| Crystal | Space group | System | Method | Remark | Ionization energy [eV] |
|---|---|---|---|---|---|
| BaNCOI | Pnma | (001) face, 5.9 Å thin film | HSE06 hybrid DFT | - | 7.1 |
| Pb2PdCl6 | P21/c | (001) face, 4.0 Å thin film | GGA-PBEsol | - | 6.7 |
| Rb2TiF5 | Immm | (010) surface, 6.3 Å film | r²SCAN+D3(BJ)-ATM | - | 2.3 |
| RbSrSb | P4/nmm | (100) surface, 8.4 Å film | HSE06 hybrid DFT | - | 3.5 |
| Y2HfO5 | Cmcm | (001) surface, 16.1 Å film | DFT-LDA | - | 4.7 |
| Si2CGe | Fmm2 | (110) face, 13.0 Å thin film | GGA-PBEsol | - | 4.7 |
| ordered Ga0.75Al0.25As | P3m1 | (11-20) face, 10.0 Å thin film | GGA-PBEsol | - | 5.2 |
| In2Al2PAs3 | P3m1 | (11-20) face, 10.3 Å thin film | GGA-PBEsol | - | 5.2 |
| ScBr3 | - | Te substituting for Br in a sheet, 1 in 24 | GGA-PBEsol | - | 6.3 |
| Rb4Au2O | C2/m | (010) face, 10.8 Å thin film | r2SCAN meta-GGA | - | 2.7 |
| Sr3SSe2 | P-3m1 | (11-20) face, 6.5 Å thin film | r²SCAN+D3(BJ)-ATM | - | 3.9 |
| RuTlTeO6 | P312 | (11-20) face, 5.3 Å thin film | HISS | doubtful | 7.7 |
| Cu2ZnBr4 | I-42m | (101) face, 5.0 Å thin film | EV93 | - | 5.0 |
| TiSi2C3 | Imm2 | (100) face, 9.4 Å thin film | HSE06 hybrid DFT | - | 5.2 |
| lutetium sesquitelluride | Fddd | (100) face, 8.4 Å thin film | r2SCAN meta-GGA | - | 5.2 |
| zirconium(IV) oxide | C2/m | (010) face, 7.4 Å thin film | vdW-DF3-opt1 | - | 6.4 |
| MgCuP | F-43m | (110) surface, 6.1 Å film | N12-SX | - | 4.1 |
| AuSbTe | C2/c | (110) surface, 12.6 Å film | GGA-PBEsol | - | 4.6 |
| Mg2HgSe3 | Cc | (010) face, 6.4 Å thin film | MVS | - | 6.4 |
| Ba2HgO2Br2 | C2/m | (010) face, 6.4 Å thin film | HSE06 hybrid DFT | - | 5.7 |
| CaCu2O3 | Pmmn | (100) face, 8.1 Å thin film | PBEsol+U | - | 4.5 |
| PbSnSSe | R3m | (11-20) surface, 4.2 Å film | MS1 | doubtful: the cells may differ in a second way, such as a distortion that only some of them made, so their differences needn't come from the stated change | 4.7 |
| corundum-type gallium sesquioxide | - | (11-20) face, 10.0 Å thin film | r²SCAN+rVV10 | - | 7.5 |
| Sr5CaO6 | C2/m | (010) surface, 10.8 Å film | r2SCAN meta-GGA | - | 3.2 |
| Al4PAsSb2 | Cm | (010) face, 10.4 Å thin film | r2SCAN meta-GGA | - | 5.4 |
| BaAg2GeS4 | I222 | (001) surface, 4.0 Å film | r2SCAN meta-GGA | - | 5.8 |
| Rb2TiCl4Br2 | I4/mmm | (100) face, 14.3 Å thin film | HSE06 hybrid DFT | - | 7.5 |
| In4GaP3As2 | Imm2 | (100) face, 6.2 Å thin film | HSE06 hybrid DFT | - | 5.6 |
| Pb4SSe2Te | C2/m | (001) face, 7.1 Å thin film | GGA-PBEsol | doubtful: the cell's symmetry or starting geometry may have kept it from a lower structure | 5.2 |
| HfTeHI | R3m | sheet, 2 layers | DFT-LDA | doubtful | 3.1 |
| Hf2Zr2SnS10 | C2/m | 2D sheet, 2-layer slab | r2SCAN meta-GGA | - | 6.8 |
| Cs4RuO4 | C2/m | (010) surface, 6.6 Å film | HISS | - | 2.3 |